DFT results

| Formula | System | Functional | Remark | Result |
|---|---|---|---|---|
| polar orthorhombic (Pca21) HfO2 with Gd on 12.5% of the cation sites, Ge on 6.25% of the cation sites and compensating vacancies on 3.12% of the O sites | stress-free, one quasi-random Hf26Gd4Ge2O62 cell, single domain, axis 1 the long one and 3 along the polarization as counted from fluorite | LDA | not checked against measurements | piezoelectric strain constant d33 -2.3 pm/V; piezoelectric strain constant d31 2.4 pm/V; piezoelectric strain constant d32 -2.3 pm/V; piezoelectric strain constant d15 21.4 pm/V; piezoelectric strain constant d24 18.4 pm/V; effective d33,f of a film clamped by its substrate, along c -2.17 pm/V |
| Sc-doped wurtzite AlN with Sc on 16.7% of cation sites, filling adjacent (0001) planes one after another | no applied stress or strain, Al₄₀Sc₈N₄₈ cell, mono-domain | r2SCAN+rVV10 | - | piezoelectric strain constant d33 7.1 pm/V; piezoelectric strain constant d31 -2.9 pm/V; piezoelectric strain constant d15 -3.9 pm/V; effective d33,f of a film clamped by its substrate, along c 4.88 pm/V |
| polar o-HfO₂ with 18.8% of the cations replaced by Ga and 4.69% of the O sites left vacant as compensation | mechanically free, single Hf₂₆Ga₆O₆₁ SQS, monodomain, long axis as 1, polarization as 3, sign of P taken from the fluorite reference | PBEsol | not checked against measurements | piezoelectric strain constant d33 -3.8 pm/V; piezoelectric strain constant d31 -1.1 pm/V; piezoelectric strain constant d32 -1.8 pm/V; piezoelectric strain constant d15 -0.9 pm/V; piezoelectric strain constant d24 6.6 pm/V; effective d33,f of a film clamped by its substrate, along c -4.67 pm/V |
| wurtzite Al0.67Sc0.33N with Si on 6.25% of the cation sites and compensating vacancies on 2.08% of the cation sites | stress-free, one quasi-random Al28Sc16Si3N48 cell, single domain | r2SCAN+rVV10 | this method missed its lab check | piezoelectric strain constant d33 20.6 pm/V; piezoelectric strain constant d31 -7.2 pm/V; piezoelectric strain constant d15 -3.4 pm/V; effective d33,f of a film clamped by its substrate, along c 11.78 pm/V |
| wurtzite AlN with Lu on 33.3% of the cation sites | stress-free, one quasi-random Al32Lu16N48 cell, single domain | r²SCAN | the same calculation in r2SCAN+rVV10 missed its lab check | piezoelectric strain constant d33 16.2 pm/V; piezoelectric strain constant d31 -6.5 pm/V; piezoelectric strain constant d15 -3.3 pm/V; effective d33,f of a film clamped by its substrate, along c 9.11 pm/V |
| Lu- and Ta-codoped o-ZrO₂ (Pca2₁), Lu at 12.5% and Ta at 12.5% of the cation sublattice | mechanically free, single Zr₂₄Lu₄Ta₄O₆₄ SQS, monodomain, long axis as 1, polarization as 3, sign of P taken from the fluorite reference | HSE06 | not checked against measurements | piezoelectric strain constant d33 -1.9 pm/V; piezoelectric strain constant d31 -6.7 pm/V; piezoelectric strain constant d32 -2.1 pm/V; piezoelectric strain constant d15 -5.1 pm/V; piezoelectric strain constant d24 7.4 pm/V; effective d33,f of a film clamped by its substrate, along c -4.06 pm/V |
| 12.5 cat% Y-doped polar orthorhombic HfO₂ (Pca21) with charge-compensating vacancies on 3.12% of the oxygen sites and dopants sequentially filling neighboring cation layers perpendicular to the c axis | fully relaxed (zero stress), Hf₂₈Y₄O₆₂ supercell, single ferroelectric domain, Voigt axes 1 ∥ long lattice vector and 3 ∥ P counted from fluorite | r2SCAN+rVV10 | not checked against measurements; a more distorted form of the stress-free polar phase is lower | piezoelectric strain constant d33 -1.9 pm/V; piezoelectric strain constant d31 -1.7 pm/V; piezoelectric strain constant d32 -1.4 pm/V; piezoelectric strain constant d15 -0.6 pm/V; piezoelectric strain constant d24 6.6 pm/V; effective d33,f of a film clamped by its substrate, along c -2.90 pm/V |
| AlN (wurtzite), In content 41.7% of cation sites | zero pressure, one Al₂₈In₂₀N₄₈ SQS, single-domain state | LDA | the same calculation in r2SCAN+rVV10 missed its lab check | piezoelectric strain constant d33 6.1 pm/V; piezoelectric strain constant d31 -2.9 pm/V; piezoelectric strain constant d15 -5.4 pm/V; effective d33,f of a film clamped by its substrate, along c 4.13 pm/V |
| GaN (wurtzite), Gd content 4.17% of cation sites | zero pressure, one Ga₄₆Gd₂N₄₈ SQS, single-domain state | LDA | the same calculation in r2SCAN+rVV10 missed its lab check | piezoelectric strain constant d33 3.4 pm/V; piezoelectric strain constant d31 -1.8 pm/V; piezoelectric strain constant d15 -3.8 pm/V; effective d33,f of a film clamped by its substrate, along c 2.42 pm/V |
| Sc-substituted polar orthorhombic HfO₂ with Sc on 6.25% of cation sites, having compensating vacancies on 1.56% and uncompensated vacancies on 3.12% of its O sites | mechanically free, single Hf₃₀Sc₂O₆₁ SQS, monodomain, long axis as 1, polarization as 3, sign of P taken from the fluorite reference | r2SCAN+rVV10 | not checked against measurements | piezoelectric strain constant d33 -2.8 pm/V; piezoelectric strain constant d31 -2.0 pm/V; piezoelectric strain constant d32 -1.7 pm/V; piezoelectric strain constant d15 -2.3 pm/V; piezoelectric strain constant d24 6.5 pm/V; effective d33,f of a film clamped by its substrate, along c -3.95 pm/V |
| GaN:As (wurtzite, 8.33% of anion sites substituted) | no applied stress or strain, Ga₄₈N₄₄As₄ cell, mono-domain | r²SCAN | the same calculation in r2SCAN+rVV10 missed its lab check | piezoelectric strain constant d33 2.5 pm/V; piezoelectric strain constant d31 -1.2 pm/V; piezoelectric strain constant d15 -2.5 pm/V; effective d33,f of a film clamped by its substrate, along c 1.91 pm/V |
| polar orthorhombic (Pca21) ZrO2 with Ce on 9.38% of the cation sites | stress-free, one quasi-random Zr29Ce3O64 cell, single domain, axis 1 the long one and 3 along the polarization as counted from fluorite | r²SCAN | not checked against measurements | piezoelectric strain constant d33 -2.4 pm/V; piezoelectric strain constant d31 -3.6 pm/V; piezoelectric strain constant d32 -2.7 pm/V; piezoelectric strain constant d15 -3.3 pm/V; piezoelectric strain constant d24 9.2 pm/V; effective d33,f of a film clamped by its substrate, along c -4.34 pm/V |
| Ca- and Nb-codoped o-HfO₂ (Pca2₁), Ca at 3.12% and Nb at 6.25% of the cation sublattice | mechanically free, single Hf₂₉Nb₂CaO₆₄ SQS, monodomain, long axis as 1, polarization as 3, sign of P taken from the fluorite reference | r²SCAN | not checked against measurements | piezoelectric strain constant d33 -1.4 pm/V; piezoelectric strain constant d31 -4.5 pm/V; piezoelectric strain constant d32 -1.8 pm/V; piezoelectric strain constant d15 -3.3 pm/V; piezoelectric strain constant d24 7.4 pm/V; effective d33,f of a film clamped by its substrate, along c -3.18 pm/V |
| wurtzite AlN alloyed with Zn and Ge at 12.5% and 12.5% of the cation sites, respectively | zero pressure, one Al₃₆Zn₆Ge₆N₄₈ SQS, single-domain state | r2SCAN+rVV10 | this method missed its lab check | piezoelectric strain constant d33 4.3 pm/V; piezoelectric strain constant d31 -1.9 pm/V; piezoelectric strain constant d15 -3.1 pm/V; effective d33,f of a film clamped by its substrate, along c 3.23 pm/V |
| polar o-ZrO₂ with 12.5% of the cations replaced by Y, placed by filling adjacent cation planes normal to its b axis in turn, and 3.12% of the O sites vacant for compensation | fully relaxed (zero stress), Zr₂₈Y₄O₆₂ supercell, single ferroelectric domain, Voigt axes 1 ∥ long lattice vector and 3 ∥ P counted from fluorite | PBEsol | not checked against measurements; the polar phase is strongly distorted; functionals disagree widely | piezoelectric strain constant d33 -0.2 pm/V; effective d33,f of a film clamped by its substrate, along c -0.84 pm/V |
| GaN (wurtzite), Y content 25% of cation sites | zero pressure, one Ga₃₆Y₁₂N₄₈ SQS, single-domain state | r²SCAN | the same calculation in r2SCAN+rVV10 missed its lab check | piezoelectric strain constant d33 10.8 pm/V; piezoelectric strain constant d31 -4.8 pm/V; piezoelectric strain constant d15 -4.8 pm/V; effective d33,f of a film clamped by its substrate, along c 6.43 pm/V |
| wurtzite Al₀.₇₅Sc₀.₂₅N in which Mg replaces 12.5% of the cations and 4.17% of the N sites are left vacant for charge compensation | zero pressure, one Al₃₀Sc₁₂Mg₆N₄₆ SQS, single-domain state | r²SCAN | the same calculation in r2SCAN+rVV10 missed its lab check | piezoelectric strain constant d33 22.7 pm/V; piezoelectric strain constant d31 -7.9 pm/V; piezoelectric strain constant d15 -2.4 pm/V; effective d33,f of a film clamped by its substrate, along c 13.18 pm/V |
| wurtzite GaN with Ca on 8.33% of the cation sites and Ge on 8.33% of the cation sites | stress-free, one quasi-random Ga40Ca4Ge4N48 cell, single domain | r²SCAN | the same calculation in r2SCAN+rVV10 missed its lab check | piezoelectric strain constant d33 3.2 pm/V; piezoelectric strain constant d31 -1.6 pm/V; piezoelectric strain constant d15 -3.8 pm/V; effective d33,f of a film clamped by its substrate, along c 2.24 pm/V |
| wurtzite polymorph of Al₀.₈₃Sc₀.₁₇N with 2.08 vacancies per 100 cation sites charge-balanced by 2.08 vacancies per 100 N sites | zero pressure, one Al₃₉Sc₈N₄₇ SQS, single-domain state | HSE06 | - | piezoelectric strain constant d33 12.4 pm/V; piezoelectric strain constant d31 -4.3 pm/V; piezoelectric strain constant d15 -2.7 pm/V; effective d33,f of a film clamped by its substrate, along c 8.41 pm/V |
| wurtzite GaN alloyed with Ca and Ti at 25% and 25% of the cation sites, respectively | zero pressure, one Ga₂₄Ca₁₂Ti₁₂N₄₈ SQS, single-domain state | HSE06 | the same calculation in r2SCAN+rVV10 missed its lab check | piezoelectric strain constant d33 12.5 pm/V; piezoelectric strain constant d31 -5.0 pm/V; piezoelectric strain constant d15 -3.4 pm/V; effective d33,f of a film clamped by its substrate, along c 7.00 pm/V |
| polar orthorhombic (Pca21) HfO2 with uncompensated vacancies on 6.25% of the O sites | stress-free, Hf32O60 cell, single domain, axis 1 the long one and 3 along the polarization as counted from fluorite | r2SCAN+rVV10 | not checked against measurements | piezoelectric strain constant d33 -4.9 pm/V; piezoelectric strain constant d31 -1.4 pm/V; piezoelectric strain constant d32 -1.8 pm/V; piezoelectric strain constant d15 -1.3 pm/V; piezoelectric strain constant d24 7.1 pm/V; effective d33,f of a film clamped by its substrate, along c -6.01 pm/V |
| wurtzite polymorph of Al₀.₇₅Sc₀.₂₅N with 4.17 vacancies per 100 cation sites charge-balanced by 4.17 vacancies per 100 N sites | zero pressure, one Al₃₄Sc₁₂N₄₆ SQS, single-domain state | PBEsol | - | piezoelectric strain constant d33 33.7 pm/V; piezoelectric strain constant d31 -10.3 pm/V; piezoelectric strain constant d15 -2.0 pm/V; effective d33,f of a film clamped by its substrate, along c 19.21 pm/V |
| wurtzite AlN alloyed with Be and Ti at 12.5% and 12.5% of the cation sites, respectively | zero pressure, one Al₃₆Be₆Ti₆N₄₈ SQS, single-domain state | LDA | the same calculation in r2SCAN+rVV10 missed its lab check | piezoelectric strain constant d33 14.2 pm/V; piezoelectric strain constant d31 -5.0 pm/V; piezoelectric strain constant d15 -2.2 pm/V; effective d33,f of a film clamped by its substrate, along c 9.31 pm/V |
| polar orthorhombic (Pca21) HfO2 with Ba on 3.12% of the cation sites and compensating vacancies on 1.56% of the O sites | stress-free, one quasi-random Hf31BaO63 cell, single domain, axis 1 the long one and 3 along the polarization as counted from fluorite | r2SCAN+rVV10 | not checked against measurements | piezoelectric strain constant d33 -2.1 pm/V; piezoelectric strain constant d31 -2.5 pm/V; piezoelectric strain constant d32 -2.6 pm/V; piezoelectric strain constant d15 -2.7 pm/V; piezoelectric strain constant d24 5.8 pm/V; effective d33,f of a film clamped by its substrate, along c -3.72 pm/V |